DFT results

self-trapped holes (a peroxide at charge +2) in amorphous InGaZnO4 (cooled at 270 K/ps), on atoms within a few Å of an O site at the top of the valence band, originally bonded to Zn at 1.95 Å, In at 2.10 Å, Ga at 2.12 Å, Ga at 2.13 Å by HSE06 (remark: a learned potential made the glass; not checked against measurements, and a related check on crystals missed; a single hole may be bound too weakly; one site in one model; includes a lasting rearrangement of the glass) => effective correlation energy U_eff -0.15 eV